{"compound": "ordered In₀.₅Al₀.₅P", "space_group": "P4̄m2", "method": "GFN1-xTB (tight binding)", "min. optical phonon freq. at Γ (imag. as negative) [cm^-1]": 67.35}
{"compound": "TaWCr2P4", "space_group": "Amm2", "system": "at 6 GPa", "method": "rSCAN", "average volume per atom [A^3/atom]": 13.3}
{"compound": "Sn₂GeSiO₈", "space_group": "Cmmm", "system": "under uniaxial strain of +2.4% in the [001] direction", "method": "DFT (PBEsol)", "min. optical phonon freq. at Γ (imag. as negative) [cm^-1]": 118.3}
{"compound": "β-HfMo₂O₈", "space_group": "C2/c", "system": "(001) plane strained biaxially by +1%", "method": "DFT (PBE)", "computed bandgap energy [eV]": 2.89}